Formula; Case; Functional; Result
the reactant complex of the gas-phase ligand exchange SiH2(CH3)2 + AlH3 → SiH3CH3 + AlH2(CH3); singlet; ωB97X-D3(BJ); "Al–C distance (bond formed in the reaction) 3.48 Å; Mayer bond order of the Al–C bond formed in the reaction 0.00"
Al(CH3)2Cl···CH3CH(CH3)OH reactant complex on the gas-phase protonolysis pathway to Al(CH3CH(CH3)O)(CH3)Cl + CH4; singlet; ωB97X-D3(BJ); "Al–C separation for the bond that undergoes scission in the reaction 1.96 Å; bond order (Mayer) of the Al–C bond broken on going from reactants to products 1.06; H–O separation for the bond that undergoes scission in the reaction 0.97 Å; bond order (Mayer) of the H–O bond broken on going from reactants to products 0.93; Al–O distance (bond formed in the reaction) 1.96 Å; Mayer bond order of the Al–O bond formed in the reaction 0.48"